Q: What does HISS+SOC give for LaZnAs (space group P3m1)?
A: The mean density of states in a window of roughly ±0.2 eV centred on EF is 0.050 states/eV per atom.

Q: What does HSE06 give for BSiPN4 (space group R3) ((10-10) plane strained biaxially by +1.5%)?
A: The theoretical minimum vertical band gap is 5.951 eV.

Task: estimate the PET-OMAD-S (machine-learned potential) result for BaMg2O3 (space group Immm) (at 4 gigapascals).
Answer: cell volume per atom 13 Å³/atom

Q: What does PBEsol give for Ru2Ni3 (space group C2/m)?
A: The mean density of states in a window of roughly ±0.4 eV centred on EF is 1.497 states/eV per atom, the spin polarisation of the electronic states near the Fermi level is -22.06 %, the frequency of the highest optical mode at Γ in the computed cell is 290.7 cm^-1 and the largest on-site spin moment is 0.530 μB.

Task: estimate the r2SCAN result for YSc2AlO6 (space group R3).
Answer: cell volume per atom 12 Å³/atom

Task: estimate the PBEsol result for MgCdZn3S5 (space group R3m).
Answer: theoretical minimum vertical band gap 1.631 eV

Task: estimate the LDA result for tetragonal Mn3Ge (space group I4/mmm) (remark: not the ground state).
Answer: magnetic moment 0.8 μB/atom
Experiment gives it a saturation moment per atom of 0.23 μB (D0_22, 298 K, composition Mn3.4Ge).

Task: estimate the r2SCAN result for TaPO (space group P21/c).
Answer: formation energy -1.5 eV/atom

Task: estimate the HISS+SOC result for ZrRu3B (space group Pm-3m) (remark: without LO-TO splitting).
Answer: ω_max(Γ) 663 cm^-1

Task: estimate the DD-RSH-CAM result for Mg3SSe2 (space group Immm) (+2% biaxial strain in the (001) plane, other dimensions held).
Answer: theoretical band-gap energy 3.1 eV

Q: What does PBEsol give for Ni3CuAl2 (space group P3m1)?
A: The mean density of states in a window of roughly ±0.2 eV centred on EF is 0.919 states/eV per atom, the spin polarisation of the electronic states near the Fermi level is -18.12 %, the G_VRH is 56.53 GPa, the aggregate Young's modulus Y (VRH) is 150.9 GPa, the elastic stiffness c11 is 220.4 GPa and the elastic stiffness c12 is 120.8 GPa.

Task: estimate the GAM result for gallium orthovanadate (GaVO4) (space group I-4) (at 2 gigapascals).
Answer: lowest optical-branch frequency at the BZ center (negative for an imaginary mode) 119.1 cm^-1

Q: What does PBEsol give for RbICl (space group P1) (in the unit cell of KICl)?
A: The lowest optical-branch frequency at the BZ center (negative for an imaginary mode) is 11.59 cm^-1, the average ε∞ is 3.885 and the long-wavelength index of refraction (isotropic average) is 1.971.

Q: What does rVV10 give for H2SeCl (space group P1) (at 4 gigapascals)?
A: The theoretical minimum vertical band gap is 2.283 eV.

Task: estimate the LDA result for HfZrS2Te2 (space group P-3m1).
Answer: theoretical band-gap energy 0.0 eV

Task: estimate the r2SCAN result for Hf2SiO (space group P63/mmc) ((0001) plane strained biaxially by +1.5%).
Answer: lowest optical-branch frequency at the BZ center (negative for an imaginary mode) 59.91 cm^-1